Computed values

orthorhombic CsCe₂CuSeS₃ in Cmcm / r2SCAN+rVV10 / net magnetic moment: 0.00 μB per atom
CuFe<sub>8</sub>Nb<sub>3</sub> in #160 / r²SCAN / net magnetic moment: 1.29 μB per atom
Rb2MnSnI6 in R-3 / r2SCAN+U+rVV10 / net magnetic moment: 0.00 μB per atom
V<sub>2</sub>Si<sub>2</sub>O<sub>7</sub> in #2 / r2SCAN+U / net magnetic moment: 0.00 μB per atom
C<sub>22</sub>H<sub>34</sub>CoN<sub>2</sub>O<sub>20</sub>Zn in #2 / r2SCAN+U+rVV10 / net magnetic moment: 0.04 μB per atom
MoV<sub>2</sub>Te<sub>5</sub>Se in #8 / r2SCAN+rVV10 / net magnetic moment: 0.00 μB per atom
CrPaSe4 in C2/c / r²SCAN / net magnetic moment: 0.50 μB per atom
ZnY<sub>5</sub> in #12 / r²SCAN / net magnetic moment: 0.00 μB per atom
Co5PtTe12 in C2/m / r2SCAN+rVV10 / net magnetic moment: 0.00 μB per atom
Rh<sub>3</sub>Co in #194 / r²SCAN / net magnetic moment: 0.96 μB per atom
InMgSc<sub>2</sub> in #63 / r²SCAN / net magnetic moment: 0.00 μB per atom
MnRh8Pt2 in C2/m / r²SCAN / net magnetic moment: 0.00 μB per atom
Fe<sub>2</sub>Cd<sub>2</sub>O<sub>7</sub> in #227 / r2SCAN+U / net magnetic moment: 0.55 μB per atom
K4(O2)Br3 in C2/c / r2SCAN+rVV10 / net magnetic moment: 0.11 μB per atom
MnTlNaBr<sub>4</sub> in #11 / r2SCAN+U+rVV10 / net magnetic moment: 0.00 μB per atom
Mn<sub>12</sub>Sc<sub>2</sub>P<sub>7</sub> in #174 / r²SCAN / net magnetic moment: 0.00 μB per atom